crystal	space group	system	theory	remark	result
CrSeTe	P3m1	+2.25% shear strain between [0001] and [11-20]	PBEsol	-	density of states N(E) averaged over approximately E_F ± 0.2 eV 0.521 states/eV per atom; Fermi-surface average of v_F 4.366 10⁵ m/s; DOS spin polarization near E_F 55.22 %; largest local spin magnetic moment μ_spin 2.460 μ_B
PdCd3	Pm-3m	-	r²SCAN	doubtful	density of states N(E) averaged over approximately E_F ± 0.2 eV 0.308 states/eV per atom
Ga₃AlN₃P	P3m1, no. 156	+0.75% biaxial strain in the (0001) plane	PBE	-	density of states N(E) averaged over approximately E_F ± 0.2 eV 0.060 states/eV per atom; elastic strain energy 1.268 meV per atom; mean in-plane stress σ_∥ (positive = tensile) 1.954 GPa
Hf2NbN3	I4/mmm	+2.4% uniaxial strain along [001]	PBEsol	-	density of states N(E) averaged over approximately E_F ± 0.2 eV 0.333 states/eV per atom; elastic strain energy 10.36 meV per atom; uniaxial stress σ (positive in tension) 11.95 GPa
Cd₃B₂Pb₃C₂	P6̄m2, no. 187	on the lattice of Cd3B2Sn3C2	LDA	-	density of states N(E) averaged over approximately E_F ± 0.2 eV 0.385 states/eV per atom
LuYOsAg	F4̄3m, no. 216	-	r²SCAN	-	density of states N(E) averaged over approximately E_F ± 0.2 eV 0.507 states/eV per atom; Fermi-surface average of v_F 6.215 10⁵ m/s
Au₂In	P6₃/mmc, no. 194	-	PBE	-	density of states N(E) averaged over approximately E_F ± 0.2 eV 0.240 states/eV per atom
AuIn3	C2/m	-	r²SCAN	-	density of states N(E) averaged over approximately E_F ± 0.2 eV 0.377 states/eV per atom; Fermi-surface average of v_F 10.06 10⁵ m/s
MgIn2SbP	P63mc	-	LAK	-	density of states N(E) averaged over approximately E_F ± 0.2 eV 0.175 states/eV per atom
marcasite-type CoAs₂	-	-	PBE	-	density of states N(E) averaged over approximately E_F ± 0.2 eV 0.333 states/eV per atom
Hf3Mo3Sn2	R32	-1.2% biaxial strain in the (11-20) plane	r²SCAN	-	density of states N(E) averaged over approximately E_F ± 0.2 eV 0.866 states/eV per atom; elastic strain energy 3.961 meV per atom; mean in-plane stress σ_∥ (positive = tensile) -2.942 GPa
VNiGe₂Si₂	F222, no. 22	-	LDA	-	density of states N(E) averaged over approximately E_F ± 0.2 eV 0.784 states/eV per atom
Cu₂Bi	P6₃/mmc, no. 194	at 6 GPa	PBEsol	-	density of states N(E) averaged over approximately E_F ± 0.2 eV 0.368 states/eV per atom
ordered Ta₀.₅Nb₀.₅N	P6̄m2, no. 187	+1% biaxial strain in the (0001) plane	revPBE	-	density of states N(E) averaged over approximately E_F ± 0.2 eV 0.199 states/eV per atom; Fermi-surface average of v_F 4.521 10⁵ m/s
HgZnSb	P4/nmm	on the lattice of NaZnSb	rSCAN	-	density of states N(E) averaged over approximately E_F ± 0.2 eV 0.390 states/eV per atom
Mn₂Fe₂N	Cmmm, no. 65	-	PBEsol	doubtful	density of states N(E) averaged over approximately E_F ± 0.2 eV 1.201 states/eV per atom; DOS spin polarization near E_F 20.99 %
TiGeSi	F222, no. 22	-1% biaxial strain in the (001) plane	PBEsol	-	density of states N(E) averaged over approximately E_F ± 0.2 eV 0.366 states/eV per atom; elastic strain energy 2.912 meV per atom; mean in-plane stress σ_∥ (positive = tensile) -3.061 GPa
TaNiAl2	I-4m2	-	PBE	-	density of states N(E) averaged over approximately E_F ± 0.2 eV 0.783 states/eV per atom; Fermi-surface average of v_F 3.230 10⁵ m/s
AuCuSn₂	P3̄m1, no. 164	-2.4% biaxial strain in the (10-10) plane, other dimensions held	PBEsol	-	density of states N(E) averaged over approximately E_F ± 0.2 eV 0.299 states/eV per atom; Fermi-surface average of v_F 11.86 10⁵ m/s; elastic strain energy 16.14 meV per atom; mean in-plane stress σ_∥ (positive = tensile) -5.663 GPa
PbSi₃C₂Ge₂	P3m1, no. 156	-	PBEsol+D3	-	density of states N(E) averaged over approximately E_F ± 0.2 eV 0.178 states/eV per atom
hcp Zr	-	-	SCAN	-	density of states N(E) averaged over approximately E_F ± 0.2 eV 0.882 states/eV per atom; Fermi-surface average of v_F 3.308 10⁵ m/s
Ti2NbMo3	Cmmm	+1.2% biaxial strain in the (001) plane	PBEsol	-	density of states N(E) averaged over approximately E_F ± 0.2 eV 1.034 states/eV per atom; elastic strain energy 3.175 meV per atom; mean in-plane stress σ_∥ (positive = tensile) 2.938 GPa
ordered In₀.₅Ga₀.₅As₀.₂₅Sb₀.₇₅	R3m, no. 160	-	r²SCAN	doubtful	density of states N(E) averaged over approximately E_F ± 0.2 eV 0.009 states/eV per atom
InGa₂AsBi₂	Cm, no. 8	on the lattice of InAl2AsBi2	r²SCAN	-	density of states N(E) averaged over approximately E_F ± 0.2 eV 0.050 states/eV per atom
MnAuAl₄	I422, no. 97	+0.75% uniaxial strain along [001]	PBE	-	density of states N(E) averaged over approximately E_F ± 0.2 eV 0.408 states/eV per atom; DOS spin polarization near E_F 9.50 %; largest local spin magnetic moment μ_spin 2.167 μ_B; uniaxial stress σ (positive in tension) 0.766 GPa
AgIn	Fd-3m	-	LDA (VWN)	-	density of states N(E) averaged over approximately E_F ± 0.2 eV 0.381 states/eV per atom; Fermi-surface average of v_F 11.21 10⁵ m/s
MoPAs	Cmc2₁, no. 36	+3.6% uniaxial strain along [100], other dimensions held	LDA	-	density of states N(E) averaged over approximately E_F ± 0.2 eV 0.218 states/eV per atom
KFe2Sb2	I4/mmm	on the lattice of KFe2As2	PBE	doubtful	density of states N(E) averaged over approximately E_F ± 0.2 eV 0.464 states/eV per atom
ordered Ga₂Se₁.₅Te₁.₅	P2/m, no. 10	-	LDA	-	density of states N(E) averaged over approximately E_F ± 0.2 eV 0.350 states/eV per atom
TiMoN	I4₁md, no. 109	+2.4% uniaxial strain along [100], other dimensions held	PBEsol	-	density of states N(E) averaged over approximately E_F ± 0.2 eV 0.837 states/eV per atom; elastic strain energy 9.067 meV per atom; uniaxial stress σ (positive in tension) 9.992 GPa
PbRuO₃Se	Amm2, no. 38	-	PBEsol	-	density of states N(E) averaged over approximately E_F ± 0.2 eV 0.648 states/eV per atom; DOS spin polarization near E_F 13.33 %; largest local spin magnetic moment μ_spin 0.732 μ_B
Ti3Al5	Pmmm	+3% biaxial strain in the (001) plane	r²SCAN	-	density of states N(E) averaged over approximately E_F ± 0.2 eV 0.546 states/eV per atom; elastic strain energy 18.25 meV per atom; mean in-plane stress σ_∥ (positive = tensile) 5.968 GPa